Simulation summary

- NbHfBa₂O₆ (Fm3̄m): DFT-PBEsol V/N 13.9 Å³ per atom
- rhombohedral Ga$_{2}$Be$_{5}$N$_{2}$S$_{5}$ (R3m, no. 160): DFT-r2SCAN magnetization M 0.00 μ_B/atom
- In3SeS3 (R-3m): r2SCAN+rVV10 (remark: only rough, in a semimetal) ratio of the second-largest to the largest principal plasma energy 1
- monoclinic Sc$_{4}$Ge$_{2}$O$_{4}$Te (C2/c, no. 15), spin-paired calculation: DFT-r2SCAN theoretical energy gap 0.00 eV